MgSi2O5 (Cmcm); r²SCAN; directionally averaged hole effective mass (harmonic mean) 2.815 m_e
4H-GeC (P63mc), neutral Ge vacancy (V_Ge) (site 2 of 2), cell size N_atoms = 32; MS-B86bl; net spin magnetization integrated over the cell 0.000 μB; largest single-site spin moment (m_max) 0.348 μB